When AgIn₂AsTe₂ in I-4m2 is calculated with Boltzmann equation in r2SCAN+rVV10, the κ_L,max/κ_L,min at 300 K (r2SCAN, BTE) is 1.80, the lattice thermal conductivity along the least conductive direction at 300 K (BTE, r2SCAN) is 1.28 W m⁻¹ K⁻¹, the mean phonon Γ/ω (r2SCAN+vdW, 300 K) is 4.7 % and the r2SCAN BTE lattice thermal conductivity at 300 K, averaged over x, y and z is 1.97 W m⁻¹ K⁻¹.